Calculated properties

Task: estimate the MACE-MPA-0 (machine-learned potential) result for titanium replacing bismuth (Ti_Bi) in rhombohedral LaBiAl2O6 (No. 155) (1 in 4).
Answer: substitution energy -2.2 eV

Task: estimate the PET-MAD-S 1.6 (machine-learned potential) result for the (100) surface plane of monoclinic Hf4TiC5 (No. 12) (4.6 Å film).
Answer: surface energy 4.4 J/m²

Q: What does DFT-PBE give for the (001) surface of alpha-cristobalite-like CO2 (P41212) (16.9 Å film)?
A: The ionization energy is 9.2 eV.

Q: What does DFT-PBE give for rhombohedral RuNi (No. 166)?
A: The formation energy is 0.2 eV per atom.

Q: What does DFT-PBEsol give for the (11-20) surface of HgZnSe2 (R3m) (4.1 Å film)?
A: The electron affinity is 4.0 eV.

Task: estimate the PBE+D3(BJ) result for In2Ga2Se3Te (Pm).
Answer: calculated band gap 0.3 eV

Q: What does DFT-PBEsol give for orthorhombic HfMoSi (No. 62)?
A: The lattice constant a is 6.902 Å, the lattice constant b is 3.455 Å, the lattice constant c is 8.136 Å, the density is 10.36 g/cm³, the mean distance to the nearest neighbour is 2.566 Å and the shortest distance between two atoms is 2.494 Å.

Task: estimate the DFT-PBE result for the (001) surface plane of orthorhombic SiGe (No. 51) (11.2 Å film, hydrogen-capped).
Answer: surface energy relative to the bulk and H2 molecules 0.680 J/m²

Task: estimate the DFT-PBEsol result for monoclinic In3GaAl4P6As2 (No. 6).
Answer: formation energy -0.4 eV per atom

Q: What does r²SCAN+SOC give for trigonal Ag5Pb2O6 (No. 162)?
A: The density of states within about 0.4 eV of the Fermi level is 0.096 states/eV per atom.

Q: What does DFT-PBEsol give for Cd substituting for In (site 1 of 2) in InGa2N3 (Cm) (1 in 4)?
A: The lattice constant a is 17.13 Å, the lattice constant b is 3.260 Å, the lattice constant c is 5.737 Å, the mean distance from the doped site to its 4 nearest neighbours is 2.183 Å and the change in volume per atom is 0.009 %.

Q: What does PET-OMat-S+D3(BJ) (machine-learned potential) give for a sheet of InSe (R3m) (2 layers)?
A: The cleavage energy is 0.3 J/m².